DFT results

NaRhGeO4 [P21/m]
functional: HSE06, on the structure from r²SCAN
electronic permittivity in HSE06: 3.78

Li₈Mg₄Hg₃ZnP₈ [P4̄, no. 81]
functional: HSE06, on the structure from r²SCAN
electronic permittivity in HSE06: 8.43

SnO [R3, no. 146]
functional: HSE06, on the structure from r²SCAN+rVV10
electronic permittivity in HSE06: 6.74

monoclinic WO₃ [P2₁/c, no. 14]
functional: HSE06, on the structure from r²SCAN+U
electronic permittivity in HSE06: 4.99
observed: electronic permittivity = 5 (300 K)

Ti₄Ta₂O₁₃ [C2/c, no. 15]
functional: HSE06, on the structure from r²SCANh
electronic permittivity in HSE06: 5.47

ZnInF₃ [P6₃/mmc, no. 194]
functional: HSE06, on the structure from r²SCAN
electronic permittivity in HSE06: 3.42

Cs2HfWB2O9 [C2221]
functional: HSE06, on the structure from r²SCAN
electronic permittivity in HSE06: 2.61

CrMo₇Te₁₆ [P6̄m2, no. 187]
functional: HSE06, on the structure from r²SCAN+rVV10
electronic permittivity in HSE06: 15.79

LiAlO2 [R-3m]
functional: HSE06, on the structure from r²SCAN
electronic permittivity in HSE06: 2.75

Ba₃MgGeN₄ [Pnna, no. 52]
functional: HSE06, on the structure from r²SCAN
electronic permittivity in HSE06: 5.65

Sr₈Be₂GeSi₅B₄O₂₈ [P4̄, no. 81]
functional: HSE06, on the structure from r²SCAN
electronic permittivity in HSE06: 2.85

Cs₃PO₄ [Pnma, no. 62]
functional: HSE06, on the structure from r²SCAN
electronic permittivity in HSE06: 2.61